When triclinic CaMn₂(P₂O₇)₂ (P1) is calculated with r²SCAN+U, the elastic stiffness constant C45 is 0.4 GPa, the elastic stiffness constant C46 is 2.2 GPa and the elastic stiffness constant C56 is -6.2 GPa. When monoclinic Ag₃Cr₃TiS₈ (Cm) is calculated with DFT (r2SCAN), the elastic stiffness constant C44 is 10.8 GPa, the elastic stiffness constant C55 is 10.5 GPa, the elastic stiffness constant C66 is 34.9 GPa, the elastic stiffness constant C15 is 3.1 GPa, the elastic stiffness constant C25 is 7.0 GPa and the elastic stiffness constant C35 is 12.1 GPa. We ran r²SCAN+rVV10 on ReTe2 (P-1) and found that its elastic stiffness constant C44 is 11.6 GPa, its elastic stiffness constant C55 is 12.4 GPa, its elastic stiffness constant C66 is 63.9 GPa, its elastic stiffness constant C14 is -0.3 GPa, its elastic stiffness constant C15 is 0.8 GPa and its elastic stiffness constant C16 is 2.7 GPa. We ran r²SCAN+rVV10 on monoclinic C₆H₇N₃ (P2₁/c) and found that its elastic stiffness constant C44 is 3.2 GPa, its elastic stiffness constant C55 is 9.0 GPa, its elastic stiffness constant C66 is 1.2 GPa, its elastic stiffness constant C15 is 1.8 GPa, its elastic stiffness constant C25 is -1.3 GPa and its elastic stiffness constant C35 is 7.5 GPa. When tetragonal Mg₄Rh₃Zn (I4/mmm) is calculated with DFT (r2SCAN), the elastic stiffness constant C11 is 210 GPa, the elastic stiffness constant C12 is 39.0 GPa, the elastic stiffness constant C13 is 81.4 GPa, the elastic stiffness constant C33 is 163 GPa, the elastic stiffness constant C44 is 75.2 GPa and the elastic stiffness constant C66 is 29.0 GPa. We ran DFT (r2SCAN) on Sr6Sn2Ge (P-62m) and found that its elastic stiffness constant C11 is 52.4 GPa, its elastic stiffness constant C12 is 21.6 GPa, its elastic stiffness constant C13 is 15.9 GPa, its elastic stiffness constant C33 is 55.2 GPa and its elastic stiffness constant C44 is 23.3 GPa. We ran DFT (r2SCAN) on LaCoPdAs2 (P4/nmm) and found that its elastic stiffness constant C11 is 206 GPa, its elastic stiffness constant C12 is 76.6 GPa, its elastic stiffness constant C13 is 94.4 GPa, its elastic stiffness constant C33 is 212 GPa, its elastic stiffness constant C44 is 71.6 GPa and its elastic stiffness constant C66 is 46.8 GPa. When MgZr2Pd2Zn2 (C2/m) is calculated with DFT (r2SCAN), the elastic stiffness constant C44 is 69.2 GPa, the elastic stiffness constant C55 is 52.4 GPa, the elastic stiffness constant C66 is 33.4 GPa, the elastic stiffness constant C15 is -8.8 GPa, the elastic stiffness constant C25 is -8.2 GPa and the elastic stiffness constant C35 is 19.5 GPa. We ran r²SCAN+rVV10 on Cs2S (P63/mmc) and found that its elastic stiffness constant C11 is 38.7 GPa, its elastic stiffness constant C12 is 27.6 GPa, its elastic stiffness constant C13 is 8.7 GPa, its elastic stiffness constant C33 is 30.0 GPa and its elastic stiffness constant C44 is 12.0 GPa. We ran r²SCAN+rVV10 on monoclinic Ba(C₂H₂O₄)(C₂O₄)·2H₂O (C2/c) and found that its elastic stiffness constant C11 is 70.9 GPa, its elastic stiffness constant C12 is 31.7 GPa, its elastic stiffness constant C13 is 18.7 GPa, its elastic stiffness constant C22 is 61.6 GPa, its elastic stiffness constant C23 is 12.2 GPa and its elastic stiffness constant C33 is 55.2 GPa. We ran DFT (r2SCAN) on CaNb2O6 (C2/m) and found that its elastic stiffness constant C44 is 52.5 GPa, its elastic stiffness constant C55 is 68.1 GPa, its elastic stiffness constant C66 is 46.4 GPa, its elastic stiffness constant C15 is 23.2 GPa, its elastic stiffness constant C25 is 5.2 GPa and its elastic stiffness constant C35 is -5.4 GPa. We ran r²SCAN+U on triclinic Mn₂SnV₃(PO₄)₆ (P1) and found that its elastic stiffness constant C24 is 3.5 GPa, its elastic stiffness constant C25 is -4.6 GPa, its elastic stiffness constant C26 is 12.3 GPa, its elastic stiffness constant C34 is 7.4 GPa, its elastic stiffness constant C35 is -12.1 GPa and its elastic stiffness constant C36 is 4.9 GPa. When CaPtO3 (P6322) is calculated with DFT (r2SCAN), the elastic stiffness constant C11 is 135 GPa, the elastic stiffness constant C12 is 73.7 GPa, the elastic stiffness constant C13 is 69.5 GPa, the elastic stiffness constant C33 is 345 GPa and the elastic stiffness constant C44 is 47.4 GPa. When monoclinic ErCu(TeO₃)₂Br (P2₁/c) is calculated with DFT (r2SCAN), the elastic stiffness constant C44 is 27.1 GPa, the elastic stiffness constant C55 is 26.9 GPa, the elastic stiffness constant C66 is 41.6 GPa, the elastic stiffness constant C15 is 7.8 GPa, the elastic stiffness constant C25 is -9.5 GPa and the elastic stiffness constant C35 is 3.2 GPa. When triclinic TiNb₄V (P1̄) is calculated with DFT (r2SCAN), the elastic stiffness constant C11 is 176 GPa, the elastic stiffness constant C12 is 114 GPa, the elastic stiffness constant C13 is 99.5 GPa, the elastic stiffness constant C22 is 194 GPa, the elastic stiffness constant C23 is 125 GPa and the elastic stiffness constant C33 is 171 GPa. We ran DFT (r2SCAN) on Nb14AlSn (P4/mmm) and found that its elastic stiffness constant C11 is 225 GPa, its elastic stiffness constant C12 is 149 GPa, its elastic stiffness constant C13 is 130 GPa, its elastic stiffness constant C33 is 242 GPa, its elastic stiffness constant C44 is 29.3 GPa and its elastic stiffness constant C66 is 52.2 GPa. We ran DFT (r2SCAN) on tetragonal YTiSn (P4/nmm) and found that its elastic stiffness constant C11 is 115 GPa, its elastic stiffness constant C12 is 78.0 GPa, its elastic stiffness constant C13 is 44.8 GPa, its elastic stiffness constant C33 is 162 GPa, its elastic stiffness constant C44 is 44.7 GPa and its elastic stiffness constant C66 is 85.9 GPa. We ran r²SCAN+rVV10 on C12H16NiO2S8 (P-1) and found that its elastic stiffness constant C44 is 11.3 GPa, its elastic stiffness constant C55 is 9.6 GPa, its elastic stiffness constant C66 is 5.8 GPa, its elastic stiffness constant C14 is -0.9 GPa, its elastic stiffness constant C15 is -1.1 GPa and its elastic stiffness constant C16 is 1.1 GPa. When orthorhombic Gd₃MoO₇ (Pnma) is calculated with r²SCAN+U, the elastic stiffness constant C44 is 57.6 GPa, the elastic stiffness constant C55 is 59.7 GPa and the elastic stiffness constant C66 is 99.9 GPa. We ran DFT (r2SCAN) on FePt8Cu2 (C2/m) and found that its elastic stiffness constant C11 is 338 GPa, its elastic stiffness constant C12 is 210 GPa, its elastic stiffness constant C13 is 165 GPa, its elastic stiffness constant C22 is 309 GPa, its elastic stiffness constant C23 is 206 GPa and its elastic stiffness constant C33 is 342 GPa. We ran DFT (r2SCAN) on tetragonal Cd₂GeSiP₄ (I4̄) and found that its elastic stiffness constant C16 is 0.6 GPa. We ran r²SCAN+rVV10 on monoclinic C₂H₄F₂O₆Pb₂S₂ (C2/c) and found that its elastic stiffness constant C11 is 85.9 GPa, its elastic stiffness constant C12 is 46.1 GPa, its elastic stiffness constant C13 is 54.6 GPa, its elastic stiffness constant C22 is 63.5 GPa, its elastic stiffness constant C23 is 29.4 GPa and its elastic stiffness constant C33 is 66.5 GPa. We ran DFT (r2SCAN) on HfTi2C2 (R-3m) and found that its elastic stiffness constant C11 is 400 GPa, its elastic stiffness constant C12 is 79.3 GPa, its elastic stiffness constant C13 is 55.4 GPa, its elastic stiffness constant C33 is 299 GPa, its elastic stiffness constant C44 is 7.5 GPa and its elastic stiffness constant C14 is -30.0 GPa. When triclinic Au₄SnSb (P1) is calculated with DFT (r2SCAN), the elastic stiffness constant C24 is -1.7 GPa, the elastic stiffness constant C25 is 0.4 GPa, the elastic stiffness constant C26 is 0.0 GPa, the elastic stiffness constant C34 is 2.6 GPa, the elastic stiffness constant C35 is 0.0 GPa and the elastic stiffness constant C36 is 0.2 GPa.